Calculations on the aqueous reaction Si(OH)(NH2)2(OSiH3) + H2O → Si(OH)2(NH2)2 + SiH3(OH) (undissociated molecules at 1 mol/L in pure water, no explicit solvent) with ωB97M-V/C-PCM//B3LYP-D4 (remark: checked against only a few measurements) yield a Gibbs energy of reaction at 25 °C of 6.8 kJ/mol.

Calculations on an isolated pair of neutral Ni and Te atoms (lowest electronic state found, relative to the separate atoms) with scalar-relativistic r2SCAN (remark: not checked against measurements) yield an interaction energy (0.3 Å apart) of 8983.1 eV, an interaction energy (0.35 Å apart) of 6039.8 eV, an interaction energy (0.4 Å apart) of 4232.3 eV, an interaction energy (0.45 Å apart) of 3027.5 eV, an interaction energy (0.5 Å apart) of 2156.4 eV and an interaction energy (0.6 Å apart) of 1154.8 eV.